Calculations on the reaction Si-H + HBr → Si-Br + H2 of one molecule with one Si-H bond in amorphous Si:H at 10 at.% H concentration (cell composition H$_{12}$Si$_{108}$) (at one 1.5 Å bond picked as typical, with the attacked Si bonded to H at 1.50, Si at 2.33, Si at 2.35 and Si at 2.48 Å, and the leaving H to 1 Si, at the transition state) with r²SCAN+rVV10 (remark: a learned potential made the glass) yield an imaginary wavenumber with the rest of the glass held still of 146 cm-1, a distance from the attacked Si to the leaving H of 1.74 Å, a distance from the attacked Si to the molecule's Br of 3.00 Å, a distance from the molecule's Br to the transferred H of 1.94 Å and a distance from the leaving H to the transferred H of 0.87 Å.
Calculations on the reaction Nb-O + NH3 → Nb-NH2 + H-O of one molecule with one Nb-O bond in Nb$_2$O$_5$ with an amorphous structure (in the transition state of attack at Nb bonded to 5 O, leaving O bonded to 2 Nb at 113° and 134° to the reacting bond, a single 3.39 Å bond selected for low TS energy) with r²SCAN+rVV10 (remark: a learned potential made the glass; other bonds change too; the attacked bond doesn't fully break) yield an imaginary wavenumber with the rest of the glass held still of 65 cm-1, a distance from the attacked Nb to the leaving O of 3.37 Å, a distance from the attacked Nb to the molecule's N of 2.13 Å, a distance from the molecule's N to the transferred H of 1.63 Å and a distance from the leaving O to the transferred H of 1.03 Å.
With r²SCAN+rVV10, we obtain for the reaction B-O + H2S → B-SH + H-O of one molecule with one B-O bond in B/P co-doped amorphous silica (3 B and 2 P per 14 Si, Si$_{28}$B$_6$P$_4$O$_{75}$ supercell) (transition state of attack on B bonded to 3 O at one representative 1.38 Å bond, leaving O bonded to 1 B and 1 P, 142° bond angle at that O) (remark: the glass is a bond-switching model) an imaginary wavenumber with the rest of the glass held still of 824 cm-1, a distance from the attacked B to the leaving O of 1.67 Å, a distance from the attacked B to the molecule's S of 2.06 Å, a distance from the molecule's S to the transferred H of 1.66 Å and a distance from the leaving O to the transferred H of 1.18 Å.
Calculations on the reaction Y-O + NH3 → Y-NH2 + H-O of one molecule with one Y-O bond in amorphous Y2Si2O7 (at one 2.39 Å bond picked for a low transition state, with the attacked Y bonded to 8 O, and the leaving O to 1 Si and 2 Y at angles of 92° and 112° to the bond, at the transition state) with r²SCAN+rVV10 (remark: a learned potential made the glass; other bonds change too) yield an imaginary wavenumber with the rest of the glass held still of 420 cm-1, a distance from the attacked Y to the leaving O of 3.24 Å, a distance from the attacked Y to the molecule's N of 2.36 Å, a distance from the molecule's N to the transferred H of 1.38 Å and a distance from the leaving O to the transferred H of 1.12 Å.
Calculations on the reaction S-S + CH3OH → S-OCH3 + H-S of one molecule with one S-S bond in GeS$_2$ with an amorphous structure (at one 2.05 Å bond picked as typical, with the attacked S bonded to 1 S and 1 Ge, and the leaving S to 1 S and 1 Ge at an angle of 93° to the bond, at the transition state) with r²SCAN+rVV10 (remark: a learned potential made the glass; the highest of 2 saddles) yield an imaginary wavenumber with the rest of the glass held still of 187 cm-1, a distance from the attacked S to the leaving S of 2.64 Å, a distance from the attacked S to the molecule's O of 1.68 Å, a distance from the molecule's O to the transferred H of 2.45 Å and a distance from the leaving S to the transferred H of 1.35 Å.
Calculations on the reaction Si-H + CH3OH → Si-OCH3 + H2 of one molecule with one Si-H bond in amorphous SiC:H dielectric whose H atomic fraction is 42% (represented by Si$_{40}$C$_{44}$H$_{60}$) (at one 1.48 Å bond picked as typical, with the attacked Si bonded to 1 H, 1 C and 2 Si, and the leaving H to 1 Si, at the transition state) with r²SCAN+rVV10 (remark: the glass is a bond-switching model) yield an imaginary wavenumber with the rest of the glass held still of 1119 cm-1, a distance from the attacked Si to the leaving H of 1.79 Å, a distance from the attacked Si to the molecule's O of 2.01 Å, a distance from the molecule's O to the transferred H of 1.14 Å and a distance from the leaving H to the transferred H of 1.07 Å.